[HSE06 hybrid DFT] wurtzite AlN [P6₃mc, #186], hafnium on the aluminum site paired with carbon on the nitrogen site, charge -1, spin 1/2, about Cs symmetry, nucleus: Al with 4 N at 1.85 to 1.90 Å, 3.2 Å from the atom with the most spin, mean of 2 alike: ²⁷Al C_Q = 2.29 MHz, η = 0.54, site spin magnetisation (Voronoi-cell integration) = 0.008 electrons, net s-electron spin within the atom's projector augmented-wave sphere = 0.003 electrons, l = 1 component of the spin population in the atom's PAW sphere = 0.002 electrons, d-orbital spin population in the atom's PAW sphere = 0.001 electrons
[PBEsol on HSE06 geometries] corundum (Al₂O₃), selenium on the oxygen site, charge +1, spin 1/2, about C2 symmetry, nucleus: Al with 5 O at 1.76 to 2.12 Å and 1 Se at 2.33 Å, 2.33 Å from the atom with the most spin, mean of 2 alike (remark: this charge is never the stable one): ²⁷Al C_Q = -9.18 MHz, site spin magnetisation (Voronoi-cell integration) = 0.023 electrons